Simulation summary

Sn₂HfGeO₈ (space group Immm, #71)
functional: TASK
50th-percentile optical transition energy: 11.38 eV

WTi₂CaO₈ (space group C2/m, #12)
functional: DFT (PBEsol)
remark: without LO-TO splitting
top zone-centre optical mode: 893 cm⁻¹

Ti₆C₅O (space group C2/m, #12), (010) slab, 13.6 Å thick layer
functional: r2SCAN meta-GGA
surface energy per unit area: 4.21 J/m^2

ordered NbSnTe₂.₅S₀.₅Se (space group Cm, #8)
functional: HSE06+D3(BJ)
theoretical E_gap: 0.00 eV

V2MnSn5Si (space group C2)
functional: PET-OMat-S (machine-learned potential)
remark: doubtful: it relaxed to a cell whose proportions differ from the given one's by over 8%
mean atomic volume: 19.7 A^3/atom

TaNbCo (space group Fmmm), (110) surface, 6.4 Å film
functional: SOGGA
remark: doubtful: it includes the strain energy of another functional's geometry
surface energy per unit area: 3.12 J/m^2

AlFeCrW (space group F-43m, #216)
functional: HSEsol
theoretical E_gap: 0.00 eV

SnCdNaKS₄ (space group I-4, #82), Ga_Cd defect, substitution level 1/4
functional: DFT-LDA
remark: doubtful: it includes the strain energy of another functional's geometry
ΔE_sub: 0.79 eV

InBaAs (space group Pnma, #62)
functional: r2SCAN meta-GGA
density of states N(E) averaged over approximately EF ± 0.4 eV: 0.178 states/eV per atom

NiCo₂Fe (space group P3m1, #156)
functional: DFT (PBEsol)
remark: doubtful
density of states N(E) averaged over approximately EF ± 0.4 eV: 1.194 states/eV per atom
spin polarization near the Fermi level: -29.91 %
largest on-site spin moment: 2.235 μ_B

Al₁₂WNb₂Ti (space group Cmm2, #35)
functional: r2SCAN meta-GGA
length of lattice vector a: 5.397 Å
b: 8.482 Å
unit-cell parameter c: 10.79 Å

Al₅Co₄Mn (space group P4/mmm, #123)
functional: MACE-MPA-0 (machine-learned potential)
G_VRH: 100.5 GPa
VRH-averaged elastic modulus E: 248.7 GPa
elastic tensor component C11: 277.9 GPa
elastic tensor component C12: 106.9 GPa
elastic tensor component C13: 115.7 GPa
elastic tensor component C33: 200.1 GPa

ScMg₄Se₅ (space group I4/mmm, #139), (110) slab, 10.8 Å thick layer
functional: DFT (PBEsol)
surface energy per unit area: 0.44 J/m^2

ordered Cu₂SiTe₂.₅Se₀.₅ (space group P1, #1)
functional: HSE06 hybrid DFT
theoretical E_gap: 0.95 eV

Pt₃Sc₂Mg₂ (space group R-3m, #166), (10-11) slab, 11.6 Å thick layer
functional: DFT (PBEsol)
density of states N(E) averaged over approximately EF ± 0.2 eV: 0.519 states/eV per atom

PtSn₂HfSe₈ (space group Cm, #8), atomically thin sheet, N = 2 layers
functional: rVV10
cleavage energy: 0.41 J/m^2